First-principles data

DFT (PBEsol) gives In1 S6 Ti3 (space group R-3, No. 148) a C33 of 18.46 GPa, a C44 of 11.94 GPa, a Poisson's ratio νH in the Hill approximation of 0.163, a polycrystalline P-wave velocity of 4.008 km s⁻¹, a transverse acoustic velocity vT in polycrystalline form of 2.544 km s⁻¹ and a θD^el of 300.3 K.
DFT (PBEsol) predicts that a (110)-oriented surface of Ag1 Bi1 In1 (space group F-43m, No. 216) (12.0 Å thick film) has a surface energy γ of 0.50 J/m^2.
DFT (PBEsol) predicts that Pb substituting for Ag in Ag2IrF6 (space group P-31m) (1 in 6) has a ΔE_sub of -2.78 eV.
TASK predicts that a substitutional F impurity at the N site (next to 2 Hf and 4 Ti) in C2 Hf1 N2 Ti7 (space group Pmm2, No. 25) (1/6 substitution) has an electronic DOS in a window of about ±0.4 eV centered on the Fermi energy of 0.480 states/eV per atom.
DFT-LDA predicts that As4 Te3 (space group R-3m, No. 166) (remark: doubtful) has an electronic DOS in a window of about ±0.4 eV centered on the Fermi energy of 0.235 states/eV per atom.
PET-OMat-S (machine-learned potential) predicts that a substitutional Sb impurity at the Se site in stannite CZTSe (1/16 substitution) has a ΔE_sub of 1.28 eV.
DFT (PBEsol) gives As1 Ga2 In2 Sb3 (space group P3m1, No. 156) a compression modulus of 48 GPa.
r2SCAN meta-GGA predicts that a (100)-oriented surface of Cu4 Mn1 S5 (space group I-4, No. 82) (16.2 Å thick film) has a net spin moment of 0.15 μ_B/atom.